## orthorhombic Hf1 Ni5 (Cmmm, No. 65)
PET-OMat-S (machine-learned potential) results
cell volume per atom: 12.2 Å³ per atom

## Pb3SnSe3Te (Amm2), -1% biaxial strain in the (001) plane
DFT-r2SCAN results
reflectivity R(λ = 589 nm): 57.17 %
optical constant n at 589 nm: 5.872
optical extinction coefficient at a wavelength of 589 nm: 2.760
optical constant n at 193 nm: 0.900
optical extinction coefficient at a wavelength of 193 nm: 1.372

## tetragonal Ga4 Mn2 Sc1 (I4/mmm, No. 139)
DFT-PBEsol results
total magnetic moment per atom: 0.50 μB/atom

## tetragonal Pt6 W1 Zn1 (P4/mmm, No. 123)
SevenNet-0 (machine-learned potential) results
bulk modulus K: 213 GPa

## orthorhombic O2 Si1 (Pnma, No. 62)
revTPSS results
remark: doubtful
directionally averaged hole effective mass (harmonic mean): 2.962 m_e

## SrY2S3 (P-3m1), started as P-3m1 (form 1)
DFT-r2SCAN results
E_f: -2.33 eV/atom

## IrCu2Ni (I4/mmm)
PET-OMat-S (machine-learned potential) results
cell volume per atom: 12.3 Å³ per atom

## NpGa3 (P4/mmm), +2.25% uniaxial strain along [110]
HSEsol results
remark: not the ground state
total magnetic moment per atom: 0.00 μB/atom

## Lu3GaO (Pm-3m)
DFT (LDA) results
calculated VBM–CBM gap: 0.00 eV

## cubic Hf6 Ni1 Pt1 (Pm-3, No. 200)
PET-OMat-S (machine-learned potential) results
E_f: -0.27 eV/atom

## orthorhombic Pd1 W4 (Fmmm, No. 69)
DFT-PBEsol results
cell volume per atom: 15.4 Å³ per atom

## Ga7AlTeSe7 (P3m1)
MACE-MPA-0+D3(BJ) (machine-learned potential) results
remark: without LO-TO splitting
maximum zone-center phonon frequency (no LO-TO splitting): 389 1/cm

## orthorhombic Ir1 O8 Ti2 W1 (Cmm2, No. 35), pressurized to 20 GPa
DFT (LDA) results
N(E) within ~0.4 eV of EF: 0.222 states/eV per atom

## monoclinic Mo1 P2 (C2/m, No. 12)
MS1 results
N(E) within ~0.2 eV of EF: 0.195 states/eV per atom

## cubic K1 Nb1 O3 (Pm-3m, No. 221)
DFT-r2SCAN results
median optical transition energy E_med: 5.515 eV

## SrBaHfVO6 (F-43m)
DFT-r2SCAN results
calculated density: 7.078 g cm⁻³
mean nearest-neighbor separation: 2.135 Å
cell parameter a: 8.023 Å
mean Hf-site bond distance (CN = 6): 2.068 Å

## tetragonal Ba1 O2 Zn1 (P4/nmm, No. 129)
r2SCAN0 results
calculated Eg^dir: 5.232 eV

## wolframite-type MgWO4 (P2/c), -0.75% uniaxial strain along [100]
DFT-PBEsol results
remark: doubtful
directionally averaged hole effective mass (harmonic mean): 4.019 m_e

## MgSiO3 (P21/c), +3% biaxial strain in the (100) plane
EV93 results
calculated VBM–CBM gap: 5.42 eV
experimental value: unstrained MgSiO3 (enstatite, Pbca): band gap = 8.8 eV (300 K, normal-incidence specular reflectance)

## monoclinic Cd3 Mg4 Mn1 S4 Te4 (Cm, No. 8), +1.5% uniaxial deformation along [010]
AM05 results
maximum site-projected spin moment: 4.434 μB

## cubic Mg1 Y1 (Pm-3m, No. 221), at the lattice parameters of MgLa
HSE12+SOC results
calculated VBM–CBM gap: 0.00 eV

## rhombohedral Pt1 Ti1 V3 Zr1 (R3m, No. 160)
HSE03 results
calculated VBM–CBM gap: 0.00 eV

## 4H hexagonal Ag, sheared by +3% between the [1-100] and [11-20] axes
BEEF-vdW results
N(E) within ~0.2 eV of EF: 0.283 states/eV per atom
average electron speed at the Fermi level: 13.92 10⁵ m/s
E_strained − E_unstrained: 0.868 meV per atom
shear stress: 0.636 GPa

## C6H18N8O6S2 (P-1)
HSE06+D3(BJ) results
calculated VBM–CBM gap: 4.28 eV

## hexagonal K2 Na1 P1 (P63/mmc, No. 194)
DFT-r2SCAN results
cell volume per atom: 30.1 Å³ per atom

## orthorhombic O2 S1 (Aea2, No. 41), +1% uniaxial deformation along [010]
B1WC results
calculated Eg^dir: 4.995 eV

## monoclinic Hf1 Si8 Ta2 Ti1 (P2, No. 3)
DFT-r2SCAN results
N(E) within ~0.4 eV of EF: 0.252 states/eV per atom

## triclinic C26H26Br2N2Te3 (P-1, No. 2)
HISS results
calculated Eg^dir: 1.452 eV

## D019 Fe3Ga, +3% (0001) biaxial strain
DFT-r2SCAN results
total magnetic moment per atom: 1.84 μB/atom

## rhombohedral Pb3 Se4 Sn1 (R-3m, No. 166)
mBJ results
calculated Eg^dir: 0.641 eV

## trigonal Ga1 In2 S1 Se2 (P3m1, No. 156), pressurized to 1 GPa
HSE06+D3 results
remark: doubtful: the cell may not be fully relaxed
cell volume per atom: 26.1 Å³ per atom

## monoclinic O8 Pb2 V3 (C2/m, No. 12), at the lattice parameters of Pb2Ti3O8
DFT-HSE06 results
calculated VBM–CBM gap: 2.22 eV